Q: What does r2SCAN meta-GGA give for CaMn2Bi2 (001) (#11) (Bi termination above Mn)?
A: The surface relaxation Δz of the outer Bi atoms (relative to the slab center, outward positive) is 0.02 Å.